DFT results

crystal & space group & case & theory & density of states within about 0.4 eV of the Fermi level [states/eV per atom] \\
\hline
Sc3Ru3BP2 & P-62m & - & PBEsol & 0.262 \\
La2Ir4InGa3 & P-4m2 & Pb substituting for In, 1 in 4 & PBEsol & 0.496 \\